DFT results

Formula	Space group	Theory	Result
rhombohedral CaSn2P2	R-3m	rev-vdW-DF2	reflectance (589 nm) 46.48 %; extinction coefficient at 589 nm 1.535; real part of the complex refractive index at 193 nm 0.599; extinction coefficient at 193 nm 1.973
monoclinic GaIn3N3As	Pm	rev-vdW-DF2	reflectance (589 nm) 27.45 %; real part of the complex refractive index at 589 nm 3.091; extinction coefficient at 589 nm 0.552; real part of the complex refractive index at 193 nm 1.878; extinction coefficient at 193 nm 1.802